Hf4ZrSe8Te2 (space group #156)
functional: DFT (LDA)
average DOS within approximately ±0.4 eV of the Fermi level: 0.198 states/eV per atom

Ta7In (space group #65), at 6 GPa
functional: DFT-r2SCAN
longest In–neighbour distance in the first coordination sphere: 3.367 Å
relative volume variation: -3.038 %

ZrTlAl2 (space group P4/mmm)
functional: DFT (LDA)
C33: 147.6 GPa
C44: 43.13 GPa
ν_VRH: 0.354

PbZnS2 (space group #122)
functional: DFT-HSE06
remark: doubtful: it relaxed to a cell whose proportions differ from the given one's by over 8%
CBM effective mass: 0.50 m₀